Computed values

LuScTa2O8 (P2) (-0.75% biaxial strain in the (100) plane) was studied in PBEsol, where its CBM effective mass equals 1.69 m_0.